First-principles data

- (1 0 1) Sr3Pd2Cu surface (Pnma): RPBE (remark: on (101), next to Cu, Pd and Sr) RPBE activation energy for N2 dissociation from the gas phase 2.15 eV, DFT-RPBE energy of side-by-side N2 dissociation products 1.24 eV, RPBE transition-state energy for N2 dissociation 2.149 eV